r2SCAN+D3(BJ)+SOC run on LaRhGa in P4/nmm, (100) surface, 8.6 Å film finished: specific surface energy = 1.3 J/m2
PET-OMat-S+D3(BJ) (machine-learned potential) run on cubic TaRuFeAl in F-43m, (1 1 0) surface, 12.7 Å thick film finished: specific surface energy = 3.3 J/m2
DFT (r2SCAN) run on orthorhombic YSc2Cu in Cmcm, (1 1 0) surface, 8.5 Å thick film finished: specific surface energy = 1.4 J/m2
MS-B86bl run on CaLa2Ni4Ga2 in C2/m, (110) surface, 7.6 Å film (remark: doubtful: it includes the strain energy of another functional's geometry) finished: specific surface energy = 1.2 J/m2
WC run on tetragonal LaNiCuAl2 in P4/nmm, (1 0 0) surface, 10.6 Å thick film (remark: doubtful: it includes the strain energy of another functional's geometry) finished: specific surface energy = 1.4 J/m2
DFT (r2SCAN) run on hexagonal Y6MoSb2 in P-62m, (10-10) surface, 7.0 Å thick film finished: specific surface energy = 0.9 J/m2
DFT (LDA) run on ZrCoPt2 in I4/mmm, (100) surface, 7.8 Å film (remark: doubtful: it includes the strain energy of another functional's geometry) finished: specific surface energy = 2.7 J/m2
PET-MAD-S 1.6 (machine-learned potential) run on hexagonal Y3AuAl3Ge2 in P-62m, (10-10) surface, 18.1 Å thick film finished: specific surface energy = 1.1 J/m2
DFT (r2SCAN) run on orthorhombic BiAsS3 in Pnma, (0 1 0) surface, 3.8 Å thick film (remark: doubtful: it includes the strain energy of another functional's geometry) finished: specific surface energy = 0.1 J/m2
hybrid DFT (HSE06) run on SbTeSe in C2/m, (100) surface, 12.5 Å film (remark: doubtful: it includes the strain energy of another functional's geometry) finished: specific surface energy = 0.3 J/m2
r2SCAN+D3(BJ)+SOC run on monoclinic Cd4HgSeTe4 in Cm, (0 1 0) surface, 9.1 Å thick film (remark: doubtful: it includes the strain energy of another functional's geometry) finished: specific surface energy = 0.3 J/m2
HSE12s run on hexagonal Rb2KAs in P63/mmc, (11-20) surface, 14.6 Å thick film (remark: doubtful: it includes the strain energy of another functional's geometry) finished: specific surface energy = 0.3 J/m2
hybrid DFT (HSE06) run on orthorhombic BaRu2Ge2 in Fddd, (1 0 0) surface, 6.3 Å thick film (remark: doubtful: it includes the strain energy of another functional's geometry) finished: specific surface energy = 1.4 J/m2
MACE-MPA-0 (machine-learned potential) run on fergusonite LuNbO4 in C2/c, (110) surface, 4.7 Å film finished: specific surface energy = 1.0 J/m2
DFT-PBEsol run on orthorhombic HfWO4 in Cmmm, (1 0 0) surface, 13.5 Å thick film finished: specific surface energy = 0.9 J/m2
HISS+SOC run on Bi3GaO6 in P21/c, (001) surface, 4.1 Å film (remark: doubtful: it includes the strain energy of another functional's geometry) finished: specific surface energy = 0.6 J/m2
r2SCAN+D3(BJ)-ATM run on hexagonal CaYS2 in P63/mmc, (11-20) surface, 9.7 Å thick film finished: specific surface energy = 1.2 J/m2
SevenNet-0 (machine-learned potential) run on tetragonal YCo2P2 in P4/nmm, (1 0 0) surface, 3.9 Å thick film finished: specific surface energy = 1.2 J/m2
DFT (LDA) run on CdHgSSe in Pmn21, (100) surface, 4.2 Å film (remark: doubtful: it includes the strain energy of another functional's geometry) finished: specific surface energy = 0.3 J/m2
HSEsol run on tetragonal Sc4AgZn in P4/mmm, (1 1 0) surface, 9.2 Å thick film (remark: doubtful: it includes the strain energy of another functional's geometry) finished: specific surface energy = 1.2 J/m2
r2SCAN+D4 run on monoclinic In5GaSb6 in C2, (1 0 0) surface, 6.8 Å thick film finished: specific surface energy = 0.6 J/m2
DFT-PBEsol run on tetragonal Y2CoZn in P4/mmm, (1 1 0) surface, 7.2 Å thick film finished: specific surface energy = 1.3 J/m2
DFT-PBEsol run on rhombohedral Co2AgAl4 in R3m, (11-20) surface, 4.2 Å thick film finished: specific surface energy = 1.6 J/m2
DFT (r2SCAN) run on trigonal LaAu2ZnAl2 in P-3m1, (11-20) surface, 6.6 Å thick film finished: specific surface energy = 1.1 J/m2